Computed values

When RbBa<sub>2</sub>N<sub>15</sub> (P2/c) is calculated with G0W0@r2SCAN, before the exciton, the calculated band gap by G0W0, before the exciton is 6.94 eV.

We ran r2SCAN meta-GGA on Mn<sub>4</sub>ZrY (F-43m) and found that its net magnetic moment is 0.00 μB per atom.

When BaMgBO<sub>3</sub>F (P-6c2) is calculated with HSE06 hybrid DFT, the calculated least direct gap is 6.11 eV, the density is 4.20 g/cm³ and the energy above competing phases is 2 meV/atom.

When NpLi<sub>6</sub>O<sub>6</sub> (R-3m) is calculated with r2SCAN meta-GGA, the density is 4.24 g/cm³, the energy above competing phases is -17 meV/atom and the cohesive energy is 4.87 eV/atom.

We ran DD-r2SCANH with spin-orbit coupling on K2Zn3SiAs4 (C222) and found that its excess of the least direct gap over the band gap by DD-r2SCANH is 0.01 eV.

When Pt<sub>2</sub>RuHf (P4/mmm) is calculated with r2SCAN meta-GGA, the energy above competing phases is 35 meV/atom.

When Ra2VO3F3 (Cm) is calculated with r2SCAN meta-GGA, the formation energy is -3.42 eV per atom.

When La<sub>2</sub>Sr<sub>2</sub>O<sub>5</sub> (Cmcm) is calculated with r2SCAN meta-GGA, the formation energy is -3.31 eV per atom.

We ran r2SCAN meta-GGA on GaZnSc (Pnma) and found that its formation energy is -0.58 eV per atom.

When Ag<sub>2</sub>NaSI (Amm2) is calculated with r2SCAN+rVV10, the formation energy is -0.59 eV per atom.

We ran r2SCAN+U on Re<sub>3</sub>MnLiO<sub>12</sub> (P1) and found that its calculated band gap is 3.26 eV.

We ran r2SCAN+rVV10 on Ra<sub>3</sub>As<sub>2</sub>S<sub>8</sub> (R-3c) and found that its formation energy is -1.26 eV per atom.